DFT results

Crystal	Symmetry	Functional	net magnetization [μB/atom]
NiCsGe4As6Te18	P-3m1, #164	r2SCAN+rVV10	0.00
Ga4MgGeP6	C222, #21	r²SCAN	0.00
Ba3PdV4P8O32	C2/m, #12	r2SCAN+U	0.00
Au5Cu7	C2/m, #12	r2SCAN-L	0.00
GaCo5Sb2	P6_3mc, #186	r²SCAN	0.64
CsTiON	Pbca	r²SCAN	0.00
CdAu2O4	I41/a	r2SCAN+rVV10	0.00
low quartz (silicon(IV) oxide)	-	r2SCAN+rVV10	0.00